Simulation summary

Ar in an interstitial position in tetragonal hafnium orthosilicate (HfSiO4) (space group I41/amd) was studied in DFT (r2SCAN) (remark: the guest may have taken a host atom's site), where its nearest-neighbor Ar-Hf distance (charge state +2) equals 2.49 angstrom.